First-principles data

compound, space group, case, theory, surface formation energy [J/m2]
α-AuTi3, Pm-3m, "(111) surface, 7.0 Å film", DFT-PBE, 1.79
MgHg₂(100) slab, I4/mmm, 7.8 Å thick, MACE-MPA-0 (machine-learned potential), 0.44